DD-PBE0 on HSE06 geometries gives the B-N pair (B_Mg–N_O) in B1 magnesium oxide (charge +1, spin 1/2, about Cs symmetry, nucleus: Mg with 5 O at 2.04 to 2.13 Å and 1 N at 2.25 Å, 2.25 Å from the atom with the most spin, mean of 2 alike) (remark: this charge is never the stable one; the isotropic part lacks core polarization) an isotropic ²⁵Mg hyperfine coupling a of 1.38 MHz and an axial ²⁵Mg hyperfine coupling b (A∥ = a + 2b) of -0.70 MHz.